{"formula": "orthorhombic Y3ScO6", "sg": "#36", "case": "substitutional Hf impurity at the Sc site (Hf(Sc)), 1 out of 4", "xc": "HSE06 hybrid DFT", "calculated largest gap near EF [eV]": 4.662, "calculated energy gap between occupied and unoccupied states [eV]": 0.671, "total spin magnetic moment of the cell [μ_B]": 1, "highest spin magnetic moment among all atomic sites [μ_B]": 0.163}